cubic ruthenium aluminide (RuAl) (No. 221), random distribution of Ta on the Al sublattice, defect-to-lattice-site ratio 2.8:100, corresponding to 6% of the aluminum positions by DFT (PBEsol) => root mean square deviation (RMSD) of atomic positions from the lattice sites 0.02 Å, max. principal strain vs. ideal crystal of equal volume, any cell, ±2 % points 0.2 %